{"formula": "ordered In₀.₈₇₅Al₀.₁₂₅As", "sg": "F-43m", "case": "Ce substitutional on In, 4a site at x = 0, y = 0, z = 0, growth conditions giving the lowest defect formation energy", "xc": "r2SCAN+rVV10 with HSE06 band edges", "formation energy with the Fermi level at midgap [eV]": 2.17}
{"formula": "SnBi₂Te₄", "sg": "R-3m", "xc": "DFT-HSE06", "theoretical monolayer band gap [eV]": 1.09}
{"formula": "Sr2AgAuO4", "sg": "C2/m", "case": "(201) surface, ending in O over Sr2AgAuO2, from the bulk band edges", "xc": "DFT-HSE06", "VBM depth below vacuum [eV]": 4.87}
{"formula": "Cu₂Cd₀.₂₅Fe₀.₇₅GeSe₄", "sg": "I-42m", "case": "random solid solution", "xc": "DFT-r2SCAN", "enthalpy of formation [eV per atom]": -0.35}
{"formula": "ScAgP₂Se₆", "sg": "P-31c", "case": "excess electron self-trapped as a small polaron", "xc": "r2SCAN+rVV10", "remark": "the carrier may be free", "polaron stabilization energy [eV]": 0.15, "energy level below the conduction band minimum [eV]": 0.72, "structural distortion energy ΔE_dist [eV]": 0.57}
{"formula": "Be₂SrN₂", "sg": "I4/mcm", "case": "N self-interstitial", "xc": "r2SCAN with HSE06 band edges", "number of unpaired electrons per defect of charge +1": 2, "number of unpaired electrons per defect of charge 0": 1, "number of unpaired electrons per defect of charge -1": 0.00}
{"formula": "(102)-oriented Cu₄TlSe₃ surface", "sg": "P4/mmm", "case": "terminated by Cu over Cu and Se", "xc": "DFT-r2SCAN", "shift of the outer Cu atoms toward the vacuum, relative to the slab midplane [Å]": -1.04}
{"formula": "zincblende boron nitride", "case": "Sbᵢ migration, 3+ charge state", "xc": "DFT-r2SCAN", "remark": "r2SCAN's barrier changed by -0.38 eV from the smaller supercell to the larger, so it may not be converged in the cell's size; this method missed its lab check", "three-dimensional diffusion barrier [eV]": 6.19}
{"formula": "ordered CaHf₀.₅Zr₀.₅O₃", "sg": "P2₁/c", "case": "Li substitutional on Ca, in the growth environment that most promotes this defect", "xc": "r2SCAN with HSE06 band edges", "formation energy with the Fermi level at midgap [eV]": 0.00}
{"formula": "strontium aluminum fluoride", "sg": "P2₁/c", "case": "F self-interstitial", "xc": "r2SCAN with HSE06 band edges", "donor level (+/0) above Ev [eV]": 0.79, "donor level (+/0) below Ec [eV]": 9.03, "acceptor level (0/-) above Ev [eV]": 3.02, "acceptor level (0/-) below Ec [eV]": 6.80}
{"formula": "(001)-oriented Al₂Ga₂Ca surface", "sg": "I4/mmm", "case": "terminated by half a plane of Ca over Ga", "xc": "DFT-r2SCAN", "average surface stress (fxx + fyy)/2 (positive in tension) [N/m]": 2.8}
{"formula": "ordered AgAlTe₁.₅Se₀.₅", "sg": "C2", "case": "Se monovacancy", "xc": "DFT-HSE06", "transition level (2+/0) above Ev [eV]": 0.40, "transition level (2+/0) below Ec [eV]": 1.67, "acceptor level (0/-) above Ev [eV]": 1.45, "acceptor level (0/-) below Ec [eV]": 0.61, "double acceptor level (-/2-) above Ev [eV]": 1.87, "double acceptor level (-/2-) below Ec [eV]": 0.20}
{"formula": "(100)-oriented Ca₅Sb₂As₂ surface", "sg": "Cmce", "case": "terminated by As over 2 Ca", "xc": "r2SCAN+rVV10", "shift of the outer As atoms toward the vacuum, relative to the slab midplane [Å]": -0.10}
{"formula": "Mg", "sg": "I4/mmm", "case": "(100) surface, ending in Mg over Mg", "xc": "DFT-r2SCAN", "shift of the outer Mg atoms toward the vacuum, relative to the slab midplane [Å]": 0.01}
{"formula": "zincblende aluminum arsenide", "case": "Siᵢ migration, 2+ charge state", "xc": "DFT-r2SCAN", "remark": "At the highest saddle the closed shell isn't the lowest electronic state", "three-dimensional diffusion barrier [eV]": 1.45}
{"formula": "BeZnGe2As4", "sg": "I-4", "case": "Al on Ge's site, site 2b at 0 0 0.5", "xc": "r2SCAN with HSE06 band edges", "acceptor level (0/-) above Ev [eV]": 0.03, "acceptor level (0/-) below Ec [eV]": 1.28}